Simulation summary

1. rhombohedral cobalt hexafluorozirconate (#148): r²SCAN+U ab-plane effective electron mass 22 m₀